Computed values

crystal; symmetry; functional; anisotropic Eliashberg Tc (r2SCAN) [K]; observed
Pd4BH2; Cmmm; anisotropic Eliashberg theory in r2SCAN; 0.2; -
Heusler DyPd2Sn; -; anisotropic Eliashberg theory in r2SCAN; 5.8; -
CuAl3; P4/mmm, No. 123; anisotropic Eliashberg theory in r2SCAN; 0.0; -
InSnBi2; P-4m2, No. 115; anisotropic Eliashberg theory in r2SCAN; 0.1; -
Li2Y2MgHfZr3N8; P3m1, No. 156; anisotropic Eliashberg theory in r2SCAN; 0.5; -
Rh2P; Fm-3m; anisotropic Eliashberg theory in r2SCAN; 0.0; superconducting temperature 1.3 K (C1)
PdAu2Be3; P4mm, No. 99; anisotropic Eliashberg theory in r2SCAN; 0.6; -
ScNbC2; R-3m, No. 166; anisotropic Eliashberg theory in r2SCAN; 0.0; -